Q: What does DFT-PBEsol give for LaAu4Ag2 (space group I4/mmm, no. 139)?
A: The resistivity ρ at 300 K is 23.8 μΩ·cm.

Experimentally, Ba2SnO4 (I4/mmm) has a density of 6.4 g/cm³ (nanostructure, experimental, nanocrystalline powder, hydrostatic in toluene). Experimentally, unstrained Ba2SnO4 (I4/mmm) has a = 4.13, c = 13.27 Å.
Task: estimate the DFT-r2SCAN result for K2NiF4-type dibarium stannate ((001) plane strained biaxially by -0.8%).
Answer: a 4.125 Å, c-axis length 13.39 Å, crystal density 6.665 g/cm^3, average nearest-neighbour interatomic distance 2.236 Å, minimum distance from O to its nearest neighbors 2.063 Å and longest O–neighbour distance in the first coordination sphere 2.076 Å